According to DFT (r2SCAN), Sr2Cu4SnAs3 [P-4m2] has a unscreened plasma energy of free electrons of 3.51 eV, a least unscreened plasma energy over polarisations of 1.63 eV, a lowest plasmon of 14.08 eV, a sunlight absorbed by an opaque piece of 49 %, a daylight through a 10 nm film of 48 % and a width of hyperbolic range of 0.23 eV.
At the DFT (r2SCAN) level, Zn2Ga6Al3 [R-3m] shows a unscreened plasma energy of free electrons of 9.38 eV, a least unscreened plasma energy over polarisations of 7.58 eV, a lowest plasmon of 14.07 eV, a plasmonic quality −ε1/ε2 at 633 nm of 2.4, a sunlight absorbed by an opaque piece of 10 % and a daylight through a 10 nm film of 8 %.
According to DFT (r2SCAN), MgRh3In3 [R-3m] has a unscreened plasma energy of free electrons of 3.88 eV, a least unscreened plasma energy over polarisations of 3.80 eV, a lowest plasmon of 12.43 eV, a plasmonic quality −ε1/ε2 at 633 nm of 0.44, a sunlight absorbed by an opaque piece of 40 % and a daylight through a 10 nm film of 30 %.
At the DFT (r2SCAN) level, ordered Sc2Mg0.5Zn2.5 [P4/mmm] shows a unscreened plasma energy of free electrons of 3.77 eV, a least unscreened plasma energy over polarisations of 3.16 eV, a lowest plasmon of 13.16 eV, a plasmonic quality −ε1/ε2 at 633 nm of 0.16, a sunlight absorbed by an opaque piece of 43 % and a daylight through a 10 nm film of 27 %.
According to r²SCAN+rVV10, K4Ag3Br10 [I4/mmm] has a unscreened plasma energy of free electrons of 2.38 eV, a least unscreened plasma energy over polarisations of 0.37 eV, a lowest plasmon of 1.97 eV, a width of clear window above plasmon of 0.00 eV, a sunlight absorbed by an opaque piece of 64 % and a daylight through a 10 nm film of 88 %.
At the DFT (r2SCAN) level, Ca3AgGa [Cmcm] shows a unscreened plasma energy of free electrons of 3.99 eV, a least unscreened plasma energy over polarisations of 3.32 eV, a lowest plasmon of 10.55 eV, a plasmonic quality −ε1/ε2 at 633 nm of 1.3, a sunlight absorbed by an opaque piece of 33 % and a daylight through a 10 nm film of 56 %.
At the DFT (r2SCAN) level, MgFeRhPt [F-43m] shows a unscreened plasma energy of free electrons of 4.73 eV, a lowest plasmon of 16.25 eV, a plasmonic quality −ε1/ε2 at 633 nm of 0.00, a sunlight absorbed by an opaque piece of 42 %, a daylight through a 10 nm film of 21 % and a mean interband ε2 from 800 to 2500 nm of 26.
At the DFT (r2SCAN) level, Sc6Cu5Si [Cmmm] shows a unscreened plasma energy of free electrons of 3.56 eV, a least unscreened plasma energy over polarisations of 3.19 eV, a lowest plasmon of 13.57 eV, a plasmonic quality −ε1/ε2 at 633 nm of 0.07, a sunlight absorbed by an opaque piece of 46 % and a daylight through a 10 nm film of 41 %.
According to DFT (r2SCAN), ordered BaPt3In0.5Ga0.5 [R-3m] has a unscreened plasma energy of free electrons of 2.37 eV, a least unscreened plasma energy over polarisations of 1.21 eV, a lowest plasmon of 10.16 eV, a plasmonic quality −ε1/ε2 at 633 nm of 0.15, a sunlight absorbed by an opaque piece of 44 % and a daylight through a 10 nm film of 29 %.
According to DFT (r2SCAN), Sr6MgZn5 [Cmmm] has a unscreened plasma energy of free electrons of 4.11 eV, a lowest plasmon of 9.26 eV, a plasmonic quality −ε1/ε2 at 633 nm of 0.54, a sunlight absorbed by an opaque piece of 32 %, a daylight through a 10 nm film of 38 % and a width of hyperbolic range of 0.00 eV.
At the r²SCAN+rVV10 level, BaSc2P2 [I4/mmm] shows a unscreened plasma energy of free electrons of 1.58 eV, a least unscreened plasma energy over polarisations of 0.96 eV, a lowest plasmon of 13.33 eV, a sunlight absorbed by an opaque piece of 67 %, a daylight through a 10 nm film of 57 % and a width of hyperbolic range of 0.00 eV.
At the DFT (r2SCAN) level, TmAuIn [P-62m] shows a unscreened plasma energy of free electrons of 3.60 eV, a least unscreened plasma energy over polarisations of 1.84 eV, a lowest plasmon of 12.76 eV, a plasmonic quality −ε1/ε2 at 633 nm of 0.09, a sunlight absorbed by an opaque piece of 42 % and a daylight through a 10 nm film of 23 %.